| formula | functional | work of separation [J/m²] |
|---|---|---|
| TiN on 2.1 nm HfO2 and 0.5 nm SiO2, oxygen plane with 2 N and 1 vacant, contact plane with 4 Hf | DFT-PBE | 4.94 |
| TiC on 1.8 nm HfO2 and 0.7 nm SiO2, oxygen plane with 3 vacant, contact plane with 4 vacant, second plane with 4 N | DFT-PBEsol | 10.5 |
| A-type NiSi₂/Si (Pt first, 1/3 Sb in plane 0, doping 3 × 10²⁰ cm⁻³) | DFT-PBE | 2.15 |
| HfN/HfO₂ (3 nm)/SiO₂ (0.5 nm) with 2 C and 1 N in the oxygen plane | DFT-PBE | 8.34 |
| B-type CoSi₂ contact to 2.5 × 10²⁰ cm⁻³ doped Si with 1/3 monolayer of B in atomic plane 1 | DFT-PBE | 2.65 |
| MoC gate on 1.8-nm-thick HfO₂ and 0.4-nm-thick SiO₂ with a capping plane containing 1 Sc and an oxygen plane containing 3 N | DFT-PBE | 6.90 |